At the r²SCAN level, As substituting for Si at the Σ9 (221)[1-10] symmetric tilt grain boundary in diamond-cubic Si (substituting for Si 0.3 Å from the boundary plane, charge 0, one solute atom per 1.33 nm²) (remark: not checked against measurements; a carrier is delocalized, so it depends on the cell's size) shows an energy of the segregated solute minus that of the solute on a substitutional site in bulk Si of -0.11 eV.